crystal; symmetry; functional; remark; calculated energy band gap [eV]; lab value
NaBa4Al2B8O18Br3; No. 102; DFT-HSE06; -; 5.00; -
Sc3NbRh4; No. 123; DFT-r2SCAN; -; 0.00; -
Ba2ThPuO6; No. 12; r2SCAN+U; -; 1.79; -
γ-MnO2; No. 12; GW (G0W0@r2SCAN); -; 1.51; MnO2 (phase not stated): band gap = 0.25 eV
SrPd3In2; No. 194; DFT-r2SCAN; -; 0.00; -
CsK3Mg2Sn2; Pm; DFT-HSE06; -; 0.46; -
Ca2Rh4GeAs3; P-4m2; DFT-r2SCAN; -; 0.00; -
Ca2PbCoCl8; P2/m; r2SCAN+U+rVV10; -; 2.91; -
SnB5O7F3; No. 36; DFT-HSE06; -; 6.27; -
PmMo3(BO3)4; No. 155; DFT-HSE06; 4f levels left out; 3.93; -
LiAg3HfTe4; P-43m; DFT-HSE06; -; 2.34; -
TiNbO4(OH); Pnma; DFT-HSE06; -; 4.64; -
NaCdSe; No. 2; DFT-HSE06; -; 1.70; -
2H-WS2; P63/mmc; DFT-HSE06; -; 1.66; band gap = 1.35 eV (2H, bulk)
NaH4I; No. 71; DFT-HSE06; -; 5.58; -
BiScIrO6; No. 163; DFT-HSE06; -; 0.59; -
CsK2PaF8; No. 119; DFT-HSE06; -; 6.69; -
SrCa3Pd; No. 38; DFT-r2SCAN; -; 0.00; -
MnCr2TiO6; No. 146; DFT-HSE06; -; 3.11; -
Ba2BiScO6; No. 225; DFT-HSE06; -; 3.47; -
CoTa2F12; No. 2; DFT-HSE06; -; 5.08; -
Y2NiTiO6; No. 14; DFT-HSE06; -; 4.43; -
RbGdTeSe; No. 160; DFT-HSE06; -; 2.10; -
Y8Cu7MgO20; No. 1; DFT-r2SCAN; -; 1.10; -
Y2(SO4)3; No. 60; DFT-HSE06; -; 7.74; -
NaCaGeO3(OH); P21; DFT-r2SCAN; -; 4.54; -
Na4SrGe2Se6; No. 5; DFT-HSE06; -; 3.07; -
Cu2Co3Mn3O16; No. 8; DFT-HSE06; -; 1.43; -
Ba4YCuW2O12; No. 123; DFT-HSE06; -; 1.40; -
YBiFe2O6; No. 146; DFT-HSE06; -; 3.10; -
Na5Li3Ti2S8; No. 15; DFT-HSE06; -; 3.38; -
RbCdF3; No. 167; DFT-HSE06; -; 5.28; -